Calculated properties

Crystal, Space group, Case, Method, Remark, Result, experimental value
Mn5TeCl9, P21212, -, HSE, -, calculated direct gap Eg^dir 1.81 eV, -
FeSi, P2_1/c, -, r²SCAN, -, theoretical density 6.43 g/cm3; decomposition energy ΔEd (compound minus competing phases) 24 meV/atom; cohesive energy 4.92 eV per atom; N(EF) 0.35 per eV per atom, FeSi (P213): density = 6.17 g/cm³
NbAl2C3, R-3m, -, r2SCAN+rVV10, -, calculated band gap 0.00 eV, -
K3Na(SeS)(CO3), P31m, -, HSE, -, calculated direct gap Eg^dir 2.89 eV; calculated band gap with SOC 2.80 eV, -
Co2P, Fm-3m, -, r2SCAN+rVV10, -, elastic shear modulus 127 GPa; elastic modulus (E) 326 GPa, -
Mg4Mn3Ga3, R3, -, r²SCAN, -, maximum local magnetic moment 3.76 μB; volume magnetization μ0M 0.19 T; abs((N_↑ − N_↓)/(N_↑ + N_↓)) at EF 21 %; FM stabilisation energy against the most favourable competing order -72.6 meV per magnetic atom, -
Ti3Cu3Sb4, R-3m, -, r2SCAN+rVV10, the magnetic order is undecided, maximum local magnetic moment 0.43 μB; volume magnetization μ0M 0.00 T; abs((N_↑ − N_↓)/(N_↑ + N_↓)) at EF 0.00 %; FM stabilisation energy against the most favourable competing order -1 meV per magnetic atom, -
PbAuInO5, P-1, -, r2SCAN+rVV10, -, net magnetic moment μ 0.00 μB/atom, -
LaV2Cu2, P3m1, -, r²SCAN, -, mean atomic volume 18.1 Å³/atom, -
Zr3Mo2Co2Si2, P21, -, r²SCAN, -, heat of formation -0.52 eV per atom, -
VMn3Al2C2, P6_3/mmc, "double counting: fixed, bands: pbesol, kelvin: 600", "PBEsol+DMFT at 600 K with a fixed double counting, paramagnetic", -, "DMFT gap in the paramagnetic phase 0.0 eV; DMFT mass enhancement 1.89; linear specific-heat coefficient γ (DMFT, per f.u.) 36.9 mJ/(mol K²); largest screened local moment along one axis from paramagnetic DMFT 0.77 μB; max. local √⟨m_z²⟩ (DMFT) 2.07 μB", -
Ag4Cu5O10, P-1, "double counting: following, bands: r2scan, kelvin: 600", "r2SCAN+DMFT at 600 K, paramagnetic", -, "DMFT gap in the paramagnetic phase 0.0 eV; DMFT mass enhancement 1.26; linear specific-heat coefficient γ (DMFT, per f.u.) 13.5 mJ/(mol K²); largest screened local moment along one axis from paramagnetic DMFT 0.16 μB; max. local √⟨m_z²⟩ (DMFT) 0.84 μB", -